First-principles data

| formula | space group | functional | remark | excess enthalpy over a mechanical mixture of C222 In6PAs5 and C222 In6PSb5 [meV atom⁻¹] |
|---|---|---|---|---|
| In6PSb2As3 | C2 | DFT (LDA) | doubtful: it includes the strain energy of another functional's geometry | 10.70 |